First-principles data

Q: What does RPBE on rescaled r2SCAN geometries give for a freestanding NW (wire axis ∥ [100], D = 1.52 nm) of Ta (space group Im-3m, No. 229) (33 atoms per repeat) (remark: not checked against measurements)?
A: The excess energy over the bulk crystal (0 K) is 0.718 eV/atom and the excess energy per nominal surface area (0 K) is 2.36 J/m².

Task: estimate the DFT-HSE06 result for an oxygen–zinc divacancy (VO–VZn) in GaInO4Zn (space group P2/m, No. 10) (with its cations ordered, in its lowest form at each charge) (remark: the supercell may bias an open shell's anisotropy; not checked against measurements).
Answer: slope of the formation energy with tensile biaxial strain in the (001) plane (charge +1, Fermi level at the valence band top) -109 meV/% and slope of the formation energy with tensile strain under uniaxial stress along [100] (charge +1, Fermi level at the valence band top) -77 meV/%

Q: What does r2SCAN+rVV10 give for a 6-atom Al cluster on bare Si(100), with buckled dimers (p(2×2)) (lowest form found, unreacted with the surface) (remark: this method missed its lab check; the flat form isn't level)?
A: The binding energy per atom against isolated adatoms (positive if bound) is 0.46 eV, the energy to detach one atom as an isolated adatom is -0.25 eV, the energy per atom relative to the bulk metal is 0.00 eV, the binding energy per atom against free atoms (positive if bound) is 3.74 eV, the energy to split into adsorbed clusters of 4 and 2 atoms is -0.33 eV and the energy to split into adsorbed clusters of 3 and 3 atoms is -0.98 eV.

Task: estimate the DFT-HSE06 result for Ba3Sn5 (space group Cmcm) (r2SCAN structure, axes b < a < c).
Answer: ballistic conductance per area (across the (111) plane) 0.186 ×10¹⁵ S/m²

Task: estimate the PBEsol on HSE06 geometries result for the model's 2 As atoms bonded to one As, one Ga, one H and one In in the In0.5Ga0.5As in a stack of Al2O3 on arsenic-terminated (001) In0.5Ga0.5As (remark: atoms' shifts narrowly missed their lab check; one small model of the interface; the alloy is an ordered stand-in).
Answer: mean initial-state As 3d binding-energy shift (relative to the mean line inside the In0.5Ga0.5As) 0.57 eV, lowest initial-state As 3d binding-energy shift (relative to the mean line inside the In0.5Ga0.5As) 0.53 eV and highest initial-state As 3d binding-energy shift (relative to the mean line inside the In0.5Ga0.5As) 0.60 eV

Task: estimate the PBE0-D3(BJ)//ωB97X-D3(BJ) result for the gas-phase dissociative ionization e⁻ + GeCl(OH)2 → Ge(OH)2⁺ + Cl + 2 e⁻ (remark: not checked against measurements).
Answer: thermochemical threshold energy at 0 K 11.55 eV

Task: estimate the rev-vdW-DF2 result for an adlayer of IrCp on Ir(111) (1.03 nm² cell).
Answer: work function (1.0 per nm²) 4.45 eV, mean Bader charge per adsorbate (1.0 per nm²) 0.28 e, work function (1.9 per nm²) 4.00 eV, mean Bader charge per adsorbate (1.9 per nm²) 0.17 e, work function (2.9 per nm²) 3.67 eV and mean Bader charge per adsorbate (2.9 per nm²) 0.13 e

Q: What does scalar-relativistic LDA give for the isolated neutral Mo–W diatomic system (lowest electronic state found, classical scattering by the repulsive part of the potential, by centre-of-mass energy) (remark: not checked against measurements)?
A: The momentum-transfer cross section (at 100 eV) is 4.56 Å², the momentum-transfer cross section (at 300 eV) is 3.16 Å², the momentum-transfer cross section (at 1000 eV) is 1.90 Å² and the momentum-transfer cross section (at 3000 eV) is 1.07 Å².

Q: What does RPBE give for Cl on Al's site in Al8Mo3 (space group C2/m) (the 4i Al site whose nearest neighbor is Mo at 2.55 Å, cell with β = 101°) (remark: not checked against measurements)?
A: The formation energy relative to that of Cl's most stable site (extreme Al-rich limit, where a native defect costs no energy) is 2.76 eV, the formation energy relative to that of Cl's most stable site (extreme Mo-rich limit, where a native defect costs no energy) is 0.39 eV and the formation energy relative to that of Cl's most stable site (chemical potentials midway between their two extremes) is 1.13 eV.

Task: estimate the PBE0-D4//rev-vdW-DF2 result for the sublimation 1/3 Al3(C4H9O)3Cl6(s) → AlC4Cl2H9O(g) (C4H9O has SMILES CCCC[O-]) (molecular crystal, space group P-1, 4 formula units per primitive cell, an ordered model of a disordered crystal) (remark: the same calculation in rev-vdW-DF2 missed its lab check on differences between like compounds).
Answer: static sublimation energy (no vibrations) 218.6 kJ/mol and sublimation enthalpy at 298 K (estimated as the static energy minus 2RT) 213.7 kJ/mol

Q: What does RPBE ΔSCF on r2SCAN+rVV10 geometries give for an F atom (bonded to Al of the surface) of reacted CF (split into C (on Al and Ni) and F (on Al)) on bare NiAl (110) substrate (coverage 1.08 per nm²) (remark: its lab check passed, but had no case like this; other products may be lower)?
A: The core-level F 1s binding energy (from the Fermi level, calibrated to one measured line) is 683.39 eV.

Task: estimate the rev-vdW-DF2 on r2SCAN+rVV10 geometries result for an isolated H2O molecule on unsupported graphene with a V_10 pore (two fused hexagons removed) terminated by 8 H atoms, one per edge atom (remark: r2SCAN+rVV10 missed its lab check on the few such cases measured; partly strain, at r2SCAN+rVV10's lattice constant; only a gas that has settled in a well meets a barrier).
Answer: energy relative to the free gas (at the transition state for passing through) -0.052 eV

Task: estimate the DFT-r2SCAN result for near-interface regular Ga–O bond, a-Al2O3 on a-InGa3Zn2O8 (0.9 Å into the amorphous InGa3Zn2O8 from interface 2, total charge 0, reaction: Ga-O + H2O → Ga-OH + H-O) (remark: one path at one site in one model; the reactants have a lower arrangement; not checked against measurements).
Answer: energy of the initial state relative to the neutral site alone and H2O in the gas 0.72 eV

Task: estimate the r2SCAN+rVV10 result for a w-AlN(0001) capacitor (Mo(111) electrodes, shorted, V = 0) (8 cation planes thick, bcc Mo strained to fit the film, abrupt single-domain model, at the interface that the polarization points away from) (remark: not checked against measurements; an electrode reconstructed).
Answer: areal density of contacts from the film's N to the electrode's Mo 14.7 per nm², shortest length of contacts from the film's N to the electrode's Mo 1.97 Å, mean length of contacts from the film's N to the electrode's Mo 2.36 Å, areal density of contacts from the film's Al to the electrode's Mo 14.7 per nm², shortest length of contacts from the film's Al to the electrode's Mo 2.62 Å and mean length of contacts from the film's Al to the electrode's Mo 2.95 Å

Task: estimate the optB88-vdW//rev-vdW-DF2 result for the reaction 1/2 [RhCl(CO)2]2(g) + HCHO(g) → Rh(s) + 3 CO(g) + 1/2 H2(g) + HCl(g) (remark: this method missed its lab check, putting depositions too far uphill).
Answer: electronic reaction energy 2.00 eV, reaction free energy with each gas at 1 bar (200 °C) -0.24 eV, reaction free energy with each gas at 1 bar (300 °C) -0.64 eV and reaction free energy with each gas at 1 bar (400 °C) -1.05 eV

Task: estimate the DFT-PBEsol result for wurtzite AlN doped with Si (6.25% of cation sites), charge-compensated by cation vacancies (2.08% of cation sites) (stress-free, one quasi-random Al44Si3N48 cell, uniform polarization reversal through the layered hexagonal structure) (remark: not checked against measurements).
Answer: switching barrier 186.7 meV per formula unit, energy of the reversed state relative to the start, with the dopants left in place -0.2 meV per formula unit and spontaneous polarization (half the charge switched along c) 135.5 μC/cm²

Q: What does RPBE give for CaCu5-type LaCu5 (space group P6/mmm) (remark: not checked against measurements)?
A: The Fermi surface area summed over both spins is 29.2 Å⁻², the mean Fermi velocity is 5.10 ×10⁵ m/s and the density of states at the Fermi level is 0.694 states/(eV atom).

Task: estimate the CCSD(T)//PBE0-D3(BJ) result for the gas-phase reaction MgBr2 + NH3 → MgBr(NH2) + HBr (remark: not checked against measurements).
Answer: reaction enthalpy at 298 K 134.2 kJ/mol

Q: What does PBEsol + Boltzmann transport with a constant mean free path give for MoO6Rh2 (space group P4_2/mnm, No. 136) (r2SCAN structure) (remark: not checked against measurements; it has a gap, or nearly one, in some functional, so may be no metal)?
A: The transverse orbital magnetoresistance Δρ/ρ (averaged over three axes, with field times mean free path at 100 T nm) is 1.5 %, the transverse orbital magnetoresistance Δρ/ρ (averaged over three axes, with field times mean free path at 1000 T nm) is 38 %, the longitudinal orbital magnetoresistance Δρ/ρ (averaged over three axes, with field times mean free path at 100 T nm) is 0.64 % and the longitudinal orbital magnetoresistance Δρ/ρ (averaged over three axes, with field times mean free path at 1000 T nm) is 12 %.

Task: estimate the HSE06 ΔSCF on r2SCAN+rVV10 geometries result for a surface N atom (bonded to H and Si, and to C of the adsorbate; 0.4 Å below the adsorbate-free surface's top heavy atom) beside reacted butanal (inserted into a surface Si-N bond) on amorphous Si3N4 (NH2: 4.3 nm⁻², NH: 4.3 nm⁻²) (coverage 0.86 per nm²) (remark: its lab check passed, but had no case like this; one small patch, and a learned potential made the glass; the surface is metastable, as it has a lower form; other products may be lower).
Answer: core-level N 1s binding energy (from the vacuum level of the adsorbate-free surface, calibrated to one measured line) 402.10 eV and core-level N 1s binding-energy shift (relative to the substrate's own line) 1.03 eV

Task: estimate the B3LYP-D4/C-PCM result for the first intermediate in the aqueous cleavage of the Si-O bond of Si(OSiH3)(OH)2-OSiH3 (a cluster model of SiO2) by water (helped by F⁻) (3 further explicit waters, etchant at 1 mol/L, associative path; at this point: adduct).
Answer: Si-O distance (bond to the leaving group) 1.660 Å

Task: estimate the LDA on PBEsol geometries result for randomly placed P atoms on Co sites in Co (space group P63/mmc) (12.0 per 100 lattice sites, begun with parallel moments).
Answer: mean size of an atom's magnetic moment 1.07 μB and largest size of an atom's magnetic moment 1.54 μB

Q: What does ωB97X-D3(BJ) give for gaseous AlHEt⁻ (singlet, anion of: ethylhydridoaluminium)?
A: The Hirshfeld charge on the Al atom is -0.28 e, the Hirshfeld charge on the lone H on the central Al is -0.27 e and the Hirshfeld charge on the ethyl ligand is -0.44 e.

Task: estimate the HSE06 on r2SCAN geometries result for InAs (F-43m) with Cd on 6.25% of the In sites (1.1×10²¹ cm⁻³) (periodic array of neutral dopants, at the undoped r2SCAN+rVV10 lattice, no spin-orbit coupling) (remark: not checked against measurements).
Answer: shift of the valence band edge on doping (aligned at the host's cores) 0.122 eV, spectral weight kept by the valence band edge 98 %, share of the valence band edge on Cd 2.8 %, shift of the conduction band edge on doping (aligned at the host's cores) 0.118 eV, spectral weight kept by the conduction band edge 99 % and share of the conduction band edge on Cd 2.5 %

Task: estimate the ωB97M-V/C-PCM//B3LYP-D4 result for acid hydrolysis of the Si–Cl bond in SiH3-Cl by aqueous H3O⁺ (3 further explicit waters, etchant at 1 mol/L, associative path) (remark: this method missed its lab check; no saddle was found, so a constrained structure stands in for it; probably too high, as the hydronium must stay beside the bond).
Answer: Gibbs energy of the first transition state relative to the separated reactants (Si-O forms, 25 °C) 64.8 kJ/mol

Q: What does PBE0-D3(BJ)//ωB97X-D3(BJ) give for the gas-phase dissociative electron attachment e⁻ + SnHF → SnF⁻ + H (remark: not checked against measurements)?
A: The thermochemical threshold energy at 0 K is 1.30 eV.

Task: estimate the LAK ΔSCF on r2SCAN geometries result for an O atom (bonded to 1 Al at 1.85 Å and 3 Hf at 2.04 to 2.76 Å; 1.8 Å into the amorphous HfO2 from the electrode's outer plane) in a stack of amorphous HfO2 between Ti3AlC(001) electrodes (remark: atoms' shifts narrowly missed their lab check; one small model of the interface; the stack's own moments are left out; the shift's zero is unsure by a few tenths of an eV).
Answer: core-level O 1s binding-energy shift (relative to the mean line 3 to 5.5 Å from the metal in the amorphous HfO2) -0.64 eV

Q: What does LAK on r2SCAN geometries give for a Ga atom (bonded to 4 O; 3.71 Å from the defect) at interstitial H (charge -1; as a hydroxyl; nearest metals Zn at 2.3 Å, Ga at 2.5 Å, Ga at 2.5 Å, Zn at 2.6 Å and Zn at 2.8 Å) in amorphous In-Ga-Zn-O (In:Ga:Zn = 2:1:2) (remark: such values missed their lab check; a learned potential made the glass; metals trap two of the electrons, and in HSE06 such forms are almost never as stable as charge +1)?
A: The quadrupole coupling C_Q of ⁷¹Ga is -15.2 MHz.

Q: What does harmonic transition-state theory on RPBE//rev-vdW-DF2 give for Ta(CH3OH)(CH3O)(NH)(ads) → Ta(CH3O)(NH)(ads) + CH3OH(ads) on ε-TaN(10-11) (N termination)?
A: The log10 of the forward rate constant in s⁻¹ (200 °C) is 10.5, the log10 of the forward rate constant in s⁻¹ (300 °C) is 11.1, the log10 of the forward rate constant in s⁻¹ (400 °C) is 11.6 and the log10 of the backward rate constant in s⁻¹ (300 °C, per site at unit coverages) is 2.3.

Q: What does rev-vdW-DF2 give for ligand dissociation on Al/Rh-terminated RhAl(110) (*Al(CH3CH(CH2)CH3)(Cp) → *Al(Cp) + *CH3CH(CH2)CH3)?
A: The Al-C distance in the transition state (breaking bond) is 2.58 Å, the magnitude of the transition state's imaginary frequency (rigid slab) is 111 cm-1, the net Bader charge on the adsorbate in the transition state is 0.32 e and the zero-point correction to the forward barrier is -0.04 eV.

Task: estimate the r2SCAN-D4//PBE0-D3(BJ) result for the gas-phase reaction Ti(OMe)3(OtBu) → Ti(OMe)3 + OtBu (remark: not checked against measurements).
Answer: bond dissociation enthalpy at 298 K 405.7 kJ/mol

Q: What does PBEsol on HSE06 geometries give for the aluminum-vacancy pair (AlGa–VGa) in wurtzite GaN (charge 0, spin 3/2, about Cs symmetry, nucleus: Al with 4 N at 1.87 to 1.91 Å, part of the defect, 4.7 Å from the atom with the most spin) (remark: the isotropic part lacks core polarization)?
A: The isotropic ²⁷Al hyperfine coupling a is -6.32 MHz and the axial ²⁷Al hyperfine coupling b (A∥ = a + 2b) is 0.37 MHz.